L21 PrCu2In was studied in DFT-r2SCAN (remark: 4f moments left out), where its magnetic moment per atom equals 0.00 μ_B/atom.
Ho6NpO12 [R-3] was studied in DFT-r2SCAN, where its modulus of elasticity in shear equals 66 GPa and its E equals 173 GPa.
Within Eliashberg theory (on r²SCAN's linear response, with PBEsol's spin-orbit correction), TiTa2Nb2 [R-3m] (spin-orbit: if heavy) is found to have an intrinsic coherence length ξ0 of 12.1 nm, a spread of the SC gap Δ(k) over the FS (r2SCAN, incl. any SOC correction) of 17 % and a λep⟨(ħω)²⟩ in r²SCAN, including any correction for spin–orbit coupling of 344 meV².
Within DFT-r2SCAN, SrCaYRuO6 [Pc] (remark: without scattering by spins) is found to have a κph,a (300 K, r2SCAN BTE) of 2.67 W/m·K, a BTE-calculated b-direction phonon thermal conductivity κph at room temperature in r2SCAN of 2.76 W/m·K, a c-axis lattice thermal conductivity at room temperature from the Boltzmann transport equation with r2SCAN of 2.63 W/m·K, an isotopically pure average lattice thermal conductivity at room temperature (r2SCAN, BTE) of 2.77 W/m·K and a κL along the highest-κ direction at room temperature (r2SCAN, BTE) of 2.99 W/m·K.
Na2HgGeTe4(110) surface [I-4] was studied in DFT-r2SCAN, where its surface formation energy equals 0.23 J/m2.
Within DFT-HSE06, NaLa5Mg4W4O24 [Cm] is found to have a ρ_calc of 6.67 g cm⁻³ and an E_compound − E_competing phases of 14 meV per atom.
Pd4As3Se5 [R3] was studied in r²SCAN+rVV10, where its mean atomic volume equals 19.3 Å^3/atom.
AgGaTeS [Cc] was studied in strained cells' levels (r²SCAN, without spin-orbit coupling), where its CBM deformation potential E_def equals 6.3 eV.